Crystal, Symmetry, Case, Functional, Remark, Result
L12 TaRh₃ (1 0 0), -, half a layer of Rh termination above TaRh, DFT (r2SCAN), -, work function Φ 4.20 eV
silicon carbide, "F4̄3m, #216", "diffusion of interstitial Zr, 3C, q=+2", hybrid DFT (HSE06), "If the spin changes on the way, to 2 unpaired electrons, the barrier in r2SCAN could be as low as 1.84 eV", 3D migration energy barrier Em 1.93 eV
lanthanum oxysulfate, "C2/c, #15", "point defect Liᵢ, optimal growth conditions for forming the defect", r2SCAN with HSE06 band edges, further charges may be stable, defect formation energy of the +1 charge state for EF at the valence band edge -1.57 eV
CuTiSn₂S₅ (0 2 1), "Cmc2₁, #36", "S termination above S, Sn and S", r2SCAN+rVV10, -, work function Φ 5.79 eV
Y4Al2O9, P21/c, "N on O's site, site 4e at 0.11 0.74 0.54", r2SCAN with HSE06 band edges, -, number of unpaired electrons in the +3 charge state 0.00; number of unpaired electrons in the +2 charge state 1; number of unpaired electrons in the +1 charge state 0.00; number of unpaired electrons in the 0 charge state 1; number of unpaired electrons in the -1 charge state 0.00
Ba₂Mg₃F₁₀, "C2/m, #12", "point defect Li_{Mg}, site multiplicity 4, Wyckoff letter i, coordinates 0.32, 0, 0.98", hybrid DFT (HSE06), further charges may be stable, (−1/0) charge transition level above the VBM 1.36 eV; (−1/0) charge transition level below the CBM 8.13 eV
K₃Cd₂SbO₆, "C2/m, #12", "point defect F_{O}, 4i site at (0.27, 0, 0.69), under the growth conditions most favorable for the defect", r2SCAN with HSE06 band edges, further charges may be stable, formation energy (EF = Eg/2) 0.13 eV
Fe₂VSe₄ (2 0 1̄), "C2/m, #12", Se termination above Se and Fe, DFT (r2SCAN), -, cleavage energy 7.6 meV/Å²; isotropic part of the surface stress tensor (positive for tension) 0.2 N/m
copper hydroxide fluoride (1 1 1̄), "P2₁/c, #14", F termination above Cu, r2SCAN+rVV10, -, surface energy σ 0.66 J m-2
Nb₂CBi₂, "R3̄m, #166", -, r2SCAN+rVV10, -, electronic density of states N(EF) with SO coupling 0.46 per eV per atom
CuMg₂GaSe₄, "I4̄2m, #121", point defect Hᵢ, hybrid DFT (HSE06), -, (−1/+1) charge transition level above the VBM 1.40 eV; (−1/+1) charge transition level below the CBM 0.81 eV
ordered Mg₀.₂₅Cd₀.₂₅Zn₀.₅Se, "I4̄2m, #121", "point defect Mg_{Zn}, optimal growth conditions for forming the defect", r2SCAN+rVV10 with HSE06 band edges, -, formation energy (EF = Eg/2) 0.00 eV
Sn₀.₅Y₀.₅Te, "Fm3̄m, #225", random substitutional alloy, r2SCAN+rVV10, "The cell didn't keep the structure that is given, since its atoms moved up to 3.8 Å from their sites and it was strained by 8%, so its values are those of a distorted form", avg. interatomic distance for bonded Sn–Te pairs 3.73 Å; avg. interatomic distance for bonded Y–Te pairs 3.17 Å
calcium thiogallate, "Fddd, #70", "point defect Ca_{Ga}, Wyckoff position 32h (0.09, 0.3, 0.25), at the chemical potential limit most favourable to the defect", r2SCAN with HSE06 band edges, further charges may be stable, formation energy (EF = Eg/2) 1.33 eV
Ca₅ZnO₆, "C2/m, #12", "point defect Va_{Zn}, optimal growth conditions for forming the defect", r2SCAN with HSE06 band edges, -, formation energy (EF = Eg/2) 0.11 eV
CaMoF₆ (0001), "R3̄, #148", half a layer of Ca termination above 3 F, r2SCAN+U, -, height of occupied surface states above the valence-band maximum (VBM) 0.68 eV; isotropic part of the surface stress tensor (positive for tension) -0.2 N/m
La2(SO4)3, C2/c, "(20-1) surface, ending in half a plane of O over O, La, O, O, S, O, SO2, O, S, O, O, La, O, 2 O and O", DFT (r2SCAN), -, height of occupied surface states above the valence-band maximum (VBM) 0.79 eV; isotropic part of the surface stress tensor (positive for tension) 0.7 N/m
Mg4P6N12S, I-43m, Mg vacancy, r2SCAN with HSE06 band edges, -, "ZPL position for electron capture by a center of charge -1 3.79 eV; structural relaxation energy after a defect of charge -1 captures an electron 0.75 eV; average phonon energy ⟨ħω⟩ for electron trapping at a defect of charge -1 55 meV; HR factor S, lower limit (e⁻ capture, charge state -1) 13.5; classical electron capture barrier for charge state -1 3.10 eV; PL peak position for radiative electron capture by the -1 charge state 3.04 eV"
tin(II) oxysulfate, "P4̄2₁c, #114", "point defect C_{O}, Wyckoff 8e, x = 0.17, y = 0.19, z = 0.65", hybrid DFT (HSE06), -, (0/+1) charge transition level above the VBM 1.45 eV; (0/+1) charge transition level below the CBM 3.14 eV; (−1/0) charge transition level above the VBM 1.76 eV; (−1/0) charge transition level below the CBM 2.83 eV; (−2/−1) charge transition level above the VBM 2.04 eV; (−2/−1) charge transition level below the CBM 2.55 eV
Zn2SnSiN4, Pmn21, interstitial H, hybrid DFT (HSE06), -, (0/+1) charge transition level above the VBM 2.52 eV; (0/+1) charge transition level below the CBM 0.03 eV
HfSiO4, I41/amd, "Ga migration by the interstitial mechanism, zircon-type, charge +1", hybrid DFT (HSE06), -, [0 0 1] migration barrier 0.13 eV
ordered AgAlSe₁.₅S₀.₅ (0 0 1), "C2, #5", "Ag termination above Se, from the bulk band edges", DFT (r2SCAN), -, conduction band minimum below the vacuum level 3.90 eV
Yb₂MgSi₂ (1 0 0), "P4/mbm, #127", Mg termination above Si, DFT (r2SCAN), -, work function Φ 3.81 eV
hexagonal La2O3, P-3m1, vacancy of O next to interstitial H, hybrid DFT (HSE06), another spin is within 0.1 eV, net magnetic moment of the defect with charge -2 3 Bohr magnetons